Calculated properties

Compound; Space group; Case; Method; Average fractional linewidth Γ/ω at T = 300 K from the phonon BTE with an ML potential [%]
Hg6B8O15; P2/c; temperature: 300; Boltzmann equation in PET-MAD, on a structure that the potential relaxed and DFT didn't; 20.6